| compound | symmetry | case | functional | result |
|---|---|---|---|---|
| orthorhombic OsNiNb | Pnma, No. 62 | (210) slab, no spin | r2SCAN | work function 4.81 eV |
| V3AlH | P42/mnm | (311) surface | r2SCAN | work function 4.12 eV |
| tetragonal Al₄Ag₈La | I4/mcm, No. 140 | - | PBEsol | net moment 0.00 μB/atom |
| Zn2SnSiAs4 | I-4 | - | r2SCAN | lattice thermal conductivity along a at 300 K by the Boltzmann equation in r2SCAN 15.11 W/(m K); lattice thermal conductivity along b at 300 K by the Boltzmann equation in r2SCAN 15.11 W/(m K); lattice thermal conductivity along c at 300 K by the Boltzmann equation in r2SCAN 14.60 W/(m K); free path beyond which half of the heat is carried at 300 K by the Boltzmann equation in r2SCAN 213.1 nm; mean lattice thermal conductivity with one isotope of each element at 300 K by the Boltzmann equation in r2SCAN 15.43 W/(m K); share of the heat-carrying phonons' scattering that is by four-phonon collisions in r2SCAN at 300 K 9 % |